crystal, space group, functional, remark, result
triclinic CuNpF6, "P-1, no. 2", r²SCAN+U, -, magnetization 0.20 T
tetragonal CoNi8, "I4/mmm, no. 139", r2SCAN, -, magnetization 0.97 T; spin polarization at the Fermi level -68 %
orthorhombic Mg3CoO4, "Cmmm, no. 65", r²SCAN+U, -, energy above hull (E_hull) 2 meV/atom; theoretical density 4.33 g cm⁻³
orthorhombic SRO, "Cmmm, no. 65", r2SCAN, -, shortest Ru–O distance 1.95 angstrom; shortest Sr–O distance 2.51 angstrom
orthorhombic ZrV5Mo6, "Immm, no. 71", r2SCAN, -, shortest V–Mo distance 2.58 angstrom; shortest Zr–Mo distance 2.73 angstrom
rhombohedral Sc4Ag2ZnIn, "R-3m, no. 166", r2SCAN, -, mean Bader charge on scandium atoms 1.49 e; mean Bader charge on silver atoms -1.52 e; mean Bader charge on zinc atoms -1.52 e; mean Bader charge on indium atoms -1.41 e
orthorhombic Y3P, "Pnma, no. 62", r²SCAN+rVV10, -, average Bader volume of Y 24.8 Å^3; average Bader volume of P 31.1 Å^3
orthorhombic La3AsS2, "Immm, no. 71", r²SCAN+rVV10, -, volume 26.6 Å³ per atom
monoclinic RbAgBiF5, "C2/c, no. 15", r²SCAN + spin-orbit coupling, -, VB spin splitting 0.00 meV; valence-band linear Rashba/Dresselhaus spin-splitting coefficient 0.00 eV Å; CB spin splitting 0.00 meV; conduction band spin splitting parameter α_c 0.00 eV Å
monoclinic RbTl2In3Br6, "C2/m, no. 12", r²SCAN+rVV10, -, energy separation ΔE to the next valence band 0.19 eV
Sn6SiO8, P63mc, GW (G0W0 from r²SCAN), -, theoretical band gap E_g 3.21 eV
tetragonal LaTiIr, "P4/nmm, no. 129", r2SCAN, "metallic, and in good metals electrons carry most of the heat", bulk-to-shear modulus ratio 5.82; longitudinal acoustic velocity 3.66 km s⁻¹; shear sound velocity 1.37 km s⁻¹; v_m 1.55 km s⁻¹; θ_D 164 K; theoretical minimum κ_L 0.45 W m⁻¹ K⁻¹
trigonal Ta10Ge6C, "P-31m, no. 162", r2SCAN, -, Ta 5d PDOS at E_F (states/eV/Ta atom) 0.68; Ge 4s PDOS at E_F (states/eV/Ge atom) 0.019; Ge 4p PDOS at E_F (states/eV/Ge atom) 0.11; C 2p PDOS at E_F (states/eV/C atom) 0.067
trigonal Tl6In3Br14, "P3, no. 143", HSE06, -, theoretical band gap E_g 0.89 eV
orthorhombic Ba2GaGeTe5, "Cmc2_1, no. 36", r²SCAN+rVV10, -, shortest Ga–Te distance 2.60 angstrom; shortest Ge–Te distance 2.66 angstrom; shortest Ba–Te distance 3.43 angstrom
Ti3Pd4Au2, P-1, r2SCAN, -, total DOS at the Fermi energy calculated with SOC 0.52 per eV per atom
triclinic Mn7(PO4)6, "P-1, no. 2", r²SCAN+U, -, average Bader volume of Mn 9.4 Å^3; average Bader volume of P 2.8 Å^3; average Bader volume of O 14.3 Å^3
InGaTe, P3m1, r²SCAN+rVV10, -, average Bader volume of In 25.0 Å^3; average Bader volume of Ga 20.6 Å^3; average Bader volume of Te 34.8 Å^3
tetragonal CaSi3, "I4/mmm, no. 139", r2SCAN, -, optical reflectivity R at 450 nm 55 %; optical reflectivity R at 550 nm 59 %; optical reflectivity R at 633 nm 62 %; optical reflectivity R at 650 nm 62 %
MgIr2Ge, P4/mmm, r2SCAN, -, average Bader volume of Mg 4.5 Å^3; average Bader volume of Ir 19.9 Å^3; average Bader volume of Ge 12.2 Å^3
monoclinic BaV2(P2O7)2, "C2/c, no. 15", r²SCAN+U, -, net magnetic moment μ 0.10 Bohr magnetons per atom
tetragonal barium metaplumbate, "I4/mcm, no. 140", r2SCAN, -, electron mass m* in the basal (ab) plane 0.42 mₑ; conduction-band effective mass along c 0.29 mₑ
tetragonal Mg4In, "I4/m, no. 87", r2SCAN, -, ρλ product along the least favorable axis 11.0 ×10⁻¹⁶ Ω m²
Tm3Ru, Pnma, r2SCAN, -, ρλ product along the least favorable axis 50.2 ×10⁻¹⁶ Ω m²